DFT results

Compound	Symmetry	System	Theory	Calculated energy gap [eV]
W3Al	Pm-3n, cubic	-	HSE12	0.00
Cs2Na2Mg4As3P	I4mm, tetragonal	under 8 GPa pressure	DFT-r2SCAN	1.53
MnPb	P213, cubic	-	DFT (LDA)	0.00
MgCd2Zn2S5	Imm2, orthorhombic	biaxially strained by +1% in the (001) plane, cell otherwise fixed	HSEsol	2.66
AuInTe2	P1	-	DSH	1.67
MgRuGa	Pmmm, orthorhombic	+1.6% (100) biaxial strain	DFT-HSE06	0.00
Pt5Se6Te4	P3m1, trigonal	under 2 GPa pressure	rVV10	0.00
Ag2Ni3As	R-3m	-	SCAN	0.00
Sc2YN3	Cmcm, orthorhombic	-	DFT-PBEsol	0.00
NiAg2In4	R-3m, rhombohedral	-	r2SCAN+rVV10	0.00
Ba2CaAl2As4	C2/m, monoclinic	-	sX-LDA	0.56
CaAg4Au	R3m, rhombohedral	-	DFT-HSE06	0.00
ClF	P21/c	at 4.5 GPa	DD-r2SCANH	5.37
PdNiO2	R-3m, rhombohedral	biaxially strained by +1% in the (0001) plane, cell otherwise fixed	DFT-HSE06	0.00
Cd3Zn3Se5Te	P3m1	-	evGW0@r2SCAN	1.66
LaAu4In	F-43m	-	DFT-HSE06	0.00